Relaxed structures from a DFT study of the aqueous equilibrium [Ag(C3H4N2)(OH)] + C3H3N2⁻ ⇌ [Ag(C3H3N2)2]⁻ + H2O; ligand, in any protonation state: pyrazole

They can include metastable forms and fragments. Learned potentials proposed many of the starting structures.

A dissolved species (1 Ag, 6 C, 6 H and 4 N atoms, charge -1, singlet), relaxed in B3LYP-D4 in a continuum of water:
17
pbc="F F F"
Ag -0.077 -0.012 0.055
C -2.898 -0.012 -3.013
C -2.32 1.223 -3.366
C -1.315 1.398 -2.413
N -1.316 0.337 -1.57
N -2.291 -0.536 -1.935
H -3.724 -0.542 -3.491
H -2.59 1.885 -4.186
H -0.602 2.212 -2.285
C 2.018 -0.096 3.658
C 2.717 -1.172 3.076
C 2.132 -1.298 1.815
N 1.163 -0.359 1.682
N 1.088 0.386 2.816
H 2.148 0.349 4.646
H 3.522 -1.766 3.504
H 2.347 -1.997 1.007

A dissolved species (1 Ag, 6 C, 6 H and 4 N atoms, charge -1, singlet), relaxed in B3LYP-D4 in a continuum of water:
17
pbc="F F F"
Ag -0.032 -0.006 -0.001
C -0.866 3.996 0.817
C -0.668 4.184 -0.564
C -0.37 2.902 -1.03
N -0.394 2.037 0.014
N -0.7 2.705 1.156
H -1.121 4.735 1.579
H -0.732 5.107 -1.137
H -0.141 2.555 -2.037
C 0.533 -4.055 -0.812
C 0.822 -4.156 0.563
C 0.678 -2.847 1.025
N 0.331 -2.048 -0.014
N 0.24 -2.788 -1.15
H 0.525 -4.841 -1.569
H 1.092 -5.043 1.133
H 0.803 -2.437 2.027

A dissolved species with 12 outer waters (1 Ag, 6 C, 30 H, 4 N and 12 O atoms, charge -1, singlet), relaxed in B3LYP-D4 in a continuum of water:
53
pbc="F F F"
Ag 1.22 -1.181 -1.35
C -1.141 1.089 -3.904
C -0.82 0.144 -4.891
C -0.031 -0.792 -4.217
N 0.093 -0.418 -2.924
N -0.586 0.745 -2.728
H -1.743 1.995 -3.983
H -1.117 0.138 -5.938
H 0.445 -1.702 -4.581
C 2.36 -2.649 2.367
C 3.665 -2.681 1.852
C 3.528 -2.176 0.556
N 2.231 -1.867 0.336
N 1.506 -2.162 1.449
H 1.997 -2.951 3.35
H 4.575 -3.017 2.345
H 4.277 -2.013 -0.217
O 0.536 1.979 2.458
H 0.051 1.125 2.349
H 0.111 2.595 1.818
O 2.61 1.269 0.696
H 1.926 1.497 1.366
H 2.56 0.3 0.616
O -1.804 0.97 -0.244
H -1.334 0.892 -1.122
H -1.265 0.458 0.404
O -0.669 3.405 0.367
H -1.232 2.611 0.191
H 0.072 3.267 -0.273
O 1.262 2.55 -1.42
H 0.635 1.922 -1.849
H 1.76 2.017 -0.759
O -2.702 -2.267 2.025
H -2.067 -2.895 1.588
H -3.097 -2.749 2.768
O -0.833 -3.639 0.616
H -1.098 -3.278 -0.262
H -0.034 -3.128 0.886
O -2.036 5.711 -0.252
H -1.55 4.873 -0.055
H -2.329 5.614 -1.17
O -3.689 -1.06 -0.312
H -3.11 -0.26 -0.312
H -3.502 -1.483 0.554
O -0.597 -0.417 1.841
H 0.144 -1.075 1.71
H -1.374 -0.958 2.094
O 2.676 2.202 4.195
H 3.438 1.941 3.656
H 1.913 2.148 3.576
O -1.916 -2.612 -1.766
H -1.32 -1.971 -2.191
H -2.595 -2.055 -1.309

A dissolved species with 12 outer waters (1 Ag, 6 C, 34 H, 4 N and 14 O atoms, charge -1, singlet), relaxed in B3LYP-D4 in a continuum of water:
59
pbc="F F F"
Ag -0.592 -1.802 -0.186
C -1.616 -1.141 -4.185
C -2.936 -1.291 -3.738
C -2.802 -1.486 -2.358
N -1.494 -1.449 -2.029
N -0.758 -1.236 -3.151
H -1.243 -0.961 -5.194
H -3.853 -1.263 -4.323
H -3.563 -1.646 -1.596
C 1.084 -1.694 3.642
C 1.235 -3.08 3.495
C 0.71 -3.343 2.225
N 0.278 -2.187 1.675
N 0.51 -1.167 2.544
H 1.36 -1.052 4.48
H 1.662 -3.789 4.201
H 0.615 -4.285 1.686
O -1.302 0.855 2.017
H -0.634 0.155 2.272
H -1.025 1.139 1.117
O 1.753 -2.299 -2.697
H 0.869 -1.909 -2.957
H 2.199 -2.496 -3.534
O 1.875 0.721 0.939
H 1.442 0.079 1.554
H 1.115 1.183 0.508
O -3.625 -0.492 1.56
H -4.298 -0.142 2.163
H -2.807 0.038 1.747
O 2.924 -0.064 -1.531
H 2.591 0.06 -0.614
H 2.566 -0.928 -1.845
O 2.843 4.75 0.594
H 3.048 3.989 1.194
H 3.222 4.501 -0.263
O -2.789 -3.031 2.185
H -1.826 -2.908 2.236
H -3.133 -2.126 1.982
O -0.285 1.912 -0.322
H -0.153 2.875 -0.148
H 0.008 1.72 -1.245
O -3.032 -4.527 -0.146
H -2.685 -3.969 -0.858
H -2.946 -3.97 0.665
O 3.266 2.624 2.273
H 2.739 1.905 1.835
H 2.812 2.796 3.112
O 0.736 1.124 -2.749
H 1.589 0.801 -2.366
H 0.234 0.29 -2.933
O 0.071 4.464 0.625
H 1.044 4.613 0.578
H -0.08 4.109 1.531
O -0.379 3.229 3.107
H -0.706 2.349 2.795
H 0.494 3.048 3.487
O 1.043 2.475 -5.123
H 0.964 1.97 -4.276
H 1.663 1.957 -5.658
